Simulation summary

With DFT-r2SCAN, we obtain for a single technetium impurity atom in Hf$_{3}$TiN$_{4}$ (space group #166) a solution enthalpy ΔH$_{sol}$ of technetium of 1.32 eV, an enthalpy of solution of Tc at saturation of 1.45 eV and a V(cell with one Tc solute) − V(pristine cell) of -2.6 Å3.